Calculated properties

formula	symmetry	case	functional	average DOS within approximately ±0.4 eV of the Fermi level [states/eV per atom]	spin polarisation in the vicinity of the Fermi level [%]	total spin magnetic moment of the cell [μ_B]	largest local magnetic moment (spin contribution) [μ_B]
Ni₅Fe₂Mn	C2/m, monoclinic	substitutional Co on the Mn site (Co_Mn), 1 out of 4	DFT-r2SCAN	0.584	-49.52	51.16	3.660